Compound  Case  Theory  Remark  Activation barrier from the adsorbed reactant [eV]
reaction H2* → 2 H* on Ru(10-15) precovered with 1.8 chd per nm²  1.69 nm² cell, chd: 1,3-cyclohexadiene  rev-vdW-DF2  this method missed its lab check on clean surfaces' barriers; an adsorbed state may be short-lived; it may split as it lands  0.01
surface reaction CHCHCCHC_ads → CHCCHC_ads + CH_ads over Rh(100)  -  optB88-vdW//rev-vdW-DF2  the same calculation in rev-vdW-DF2 missed its lab check  1.14
MoO₂Br₂* → MoOBr₂* + O* on Mo(110) precovered with 10.7 NH/nm²  slab cell with a surface area of 1.12 nm²  optB88-vdW//rev-vdW-DF2  the same calculation in rev-vdW-DF2 missed its lab check on clean surfaces' barriers; the layer rearranges into a higher form than its reference, and a lower one may exist; the barrier may be far too high, as the path may not begin at the reactant's lowest pose  1.22
CH₃C(O)₂CHC(CH)O(a) → CH₃C(O)₂CHC(C)O(a) + H(a) on the Ir(100) facet  -  optB88-vdW//rev-vdW-DF2  the same calculation in rev-vdW-DF2 missed its lab check  0.94